formula, system, method, remark, defect transition level (+4/+3) above E_V of Al₀.₂₅Ga₀.₇₅N [eV], defect transition level (+3/0) above E_V of Al₀.₂₅Ga₀.₇₅N [eV]
a Ga vacancy near the interface of Si3N4 on the polar faces of Al0.25Ga0.75N, "5.8 Å into the Al0.25Ga0.75N from interface 1, the metal face, (0001), of Al0.25Ga0.75N against Si3N4, at a site bonded to 4 N", HISS, one site in one model; the defect moves or rebonds away from this site; the same calculation in HSE06 missed its lab check, 0.44, 1.26